First-principles data

Formula & Space group & Case & Method & Remark & Result & experiment \\
\hline
MgCuPdZn & F$\bar{4}$3m, cubic & - & DFT (r2SCAN) & - & formation energy from the elements -0.4 eV per atom & - \\
SnSiO4 & P2221 & - & AM05 & - & calculated smallest valence-to-conduction band gap at the same k-point 3.069 eV & - \\
BeCd$_4$S$_5$ & I$\bar{4}$, tetragonal & under 1 GPa pressure & DFT-PBEsol & - & volume per atom 22 Å³/atom & - \\
InGa2AlAs4 & Pmm2 & +2.4% biaxial strain in the (100) plane & hybrid DFT (HSE06) & - & calculated band gap 0.8 eV & - \\
Ag$_3$AuTeSe & R3, rhombohedral & - & DFT (LDA) & - & volume per atom 22 Å³/atom & - \\
Fe3Co4Ge & P4/mmm & at 8 GPa & PBEsol+SOC & - & D(E) averaged from about 0.2 eV below to about 0.2 eV above E$_F$ 0.799 states/eV per atom; maximum site-projected spin moment 2.763 μB; largest magnitude of the atomic orbital moment μ$_L$ 0.071 μB & - \\
BaIn$_2$P$_2$ & R$\bar{3}$m, rhombohedral & - & DFT-PBEsol & - & C$_{44}$ 32.86 GPa; Poisson's ratio (Hill) 0.244; aggregate compressional wave velocity V$_P$ 4.301 km/s; S-wave velocity of the polycrystalline material 2.502 km/s; Debye temperature from elastic wave velocities 274.6 K & - \\
NbSiSb & P4/nmm & - & mBEEF & - & volume per atom 18 Å³/atom & - \\
ordered InP$_{0.8}$As$_{0.2}$ & Imm2, orthorhombic & - & PET-OMAD-S (machine-learned potential) & - & incompressibility 63 GPa & - \\
TiCrNiAl & F$\bar{4}$3m, cubic & - & DFT-PBEsol & - & net magnetic moment μ 0.3 μ_B/atom & - \\
SrGaN & P4/nmm & - & hybrid DFT (HSE06) & - & volume per atom 19 Å³/atom & - \\
Zr8Co3Ni & P422 & - & DFT-PBEsol & - & formation energy from the elements -0.3 eV per atom & - \\
Y$_3$ZrSn$_2$ & P$\bar{4}$m2, tetragonal & - & hybrid DFT (HSE06) & - & calculated band gap 0.0 eV & - \\
La$_2$AgCuSi$_2$ & P$\bar{6}$m2, hexagonal & - & WC & - & D(E) averaged from about 0.2 eV below to about 0.2 eV above E$_F$ 0.425 states/eV per atom & - \\
Sr$_2$Au$_2$BiSb & P$\bar{4}$m2, tetragonal & - & DFT (r2SCAN) & - & calculated density 8.443 g/cc; mean nearest-neighbour (NN) spacing 3.054 Å; average distance from Bi to its 4 nearest neighbors 3.091 Å; average distance from Sb to its 4 nearest neighbors 3.036 Å & - \\
ZrPbO$_4$ & I$\bar{4}$m2, tetragonal & - & PBEsol on HSE06 bands + spin-orbit coupling & - & directionally averaged electron mobility at 300 K 83.23 cm²/(V s); electron mobility perpendicular to the c axis at 300 K 91.03 cm²/(V s); electron mobility along the c axis at 300 K 67.63 cm²/(V s) & - \\
RbNa$_2$TeF & P4/mmm, tetragonal & - & hybrid DFT (HSE06) & - & calculated density 3.523 g/cc; mean nearest-neighbour (NN) spacing 2.731 Å; lattice constant a 4.999 Å; c-axis length 5.244 Å; average distance from the Na site to its 2 nearest neighbors 2.500 Å & - \\
MgPd2Zn & P4/mmm & - & hybrid DFT (HSE06) & - & volume per atom 15 Å³/atom & - \\
ordered HfSi$_{0.75}$Ge$_{0.25}$ & Pm, monoclinic & - & DFT (r2SCAN) & - & D(E) averaged from about 0.4 eV below to about 0.4 eV above E$_F$ 0.251 states/eV per atom; ω$_{max}$(Γ) of the simulation cell 409.9 cm⁻¹; energy relative to the composition-weighted average of HfSi and HfGe in their Pnma forms 4.671 meV atom⁻¹ & - \\
LiN3 & C2/m & - & RPA@r²SCAN & - & formation energy from the elements 0.0 eV per atom & formation enthalpy 10.8 kJ/mol (298 K) \\
HfNb$_3$C$_2$P$_2$ & P3m1, trigonal & - & hybrid DFT (HSE06) & - & calculated band gap 0.0 eV & - \\
WZ InP & - & shear strain of +4.5% between the [11$\bar{2}$0] and [0001] directions & DFT-PBEsol & - & energy relative to the unstrained structure 4.252 meV atom⁻¹; shearing stress (τ) 1.197 GPa & - \\
Li2AcBSeS3 & Cm & - & hybrid DFT (HSE06) & doubtful: it includes the strain energy of another functional's geometry & energy relative to the composition-weighted average of Li$_2$AcBS$_4$ and Li$_2$AcBSe$_4$ in their I$\bar{4}$2m forms 3.637 meV atom⁻¹ & - \\
ordered SnS$_{1.5}$Se$_{0.5}$ & Pm, monoclinic & - & rVV10 & - & formation energy from the elements -0.4 eV per atom & - \\